Compound, Symmetry, System, Theory, Remark, Result, experiment
MgCd2Zn2Se5, I-4m2, -, vdW-DF3-opt2, -, calculated smallest direct gap 0.855 eV, -
NaRhS₂, "R3̄m, #166", -, DFT-HSE06, -, calculated smallest direct gap 2.305 eV; hole mass (harmonic mean over directions) 1.508 m_e, -
Mg2AgAlTe4, I-42m, -, r2SCANh, -, calculated smallest direct gap 2.796 eV, -
CaZn₃O₄, "Amm2, #38", -, DFT-HSE06, -, calculated smallest direct gap 2.841 eV, -
CdHfF₆, "Fm3̄m, #225", under 16 GPa, DFT (LDA), -, calculated smallest direct gap 6.478 eV, -
AlIn₃N₂PAs, "P1, #1", "ε = -3% along [001], all other strain components zero", TASK, -, calculated smallest direct gap 1.309 eV, -
zinc-blende beryllium oxide, -, -, DD-r2SCANH, -, calculated smallest direct gap 11.68 eV, BeO (P63mc): band gap 10.4 eV
ordered MgS₀.₈Te₀.₂, "I4̄m2, #119", +1.5% isotropic strain within the (001) plane, LAK, -, calculated smallest direct gap 2.906 eV, -
Ba₃SrNb₂O₉, "P3̄m1, #164", -, evGW0@r2SCAN, -, calculated smallest direct gap 4.954 eV, -
YCd₂PO₆, "R3̄, #148", -, DD-RSH-CAM, -, calculated smallest direct gap 4.849 eV, -
ordered Cs₀.₅RbK₀.₅S, "P4̄m2, #115", -, DFT-HSE06, -, calculated smallest direct gap 2.926 eV, -
LuScSe₂O₆F₂, "Pm, #6", -, optB88-vdW, -, calculated smallest direct gap 3.935 eV, -
ZrRhSb, F-43m, +1.5% biaxial strain in the (110) plane, GLLB-SC, -, calculated smallest direct gap 2.174 eV, -
tetragonal silicon disulfide, -, +1.6% biaxial (001) strain at constant perpendicular cell length, DFT-PBEsol, -, calculated smallest direct gap 3.183 eV, -
Ga₅N₂P₃, "Imm2, #44", -, rev-vdW-DF2, doubtful: the gap is so narrow that the bands may be crossed or inverted, calculated smallest direct gap 0.085 eV, -
Cs₃AuCl₂, "I4/mmm, #139", -, DFT-HSE06, -, calculated smallest direct gap 3.225 eV, -